DFT results

## monoclinic BiCo<sub>2</sub>Nb<sub>6</sub>Sb (#6)
HSE results
cell volume per atom: 18 A^3/atom

## tetragonal Sc<sub>2</sub>Ge (#129), (101) slab, 10.6 Å thick film
rev-vdW-DF2 results
remark: doubtful: it includes the strain energy of another functional's geometry
surface energy: 1.7 J m-2